PdCuZn4 (C2/m, no. 12) by r2SCAN => bulk modulus 129 GPa
InSH (P-6m2, no. 187) by r2SCAN => elastic constant C44 -7.26 GPa
stannite Cu2HgSnTe4, -1.2% strain applied along the [001] axis by HSE06 => calculated smallest direct gap 0.378 eV
Cu2SnZnO4 (P2/m, no. 10), 16 GPa by PBEsol => calculated smallest direct gap 0.688 eV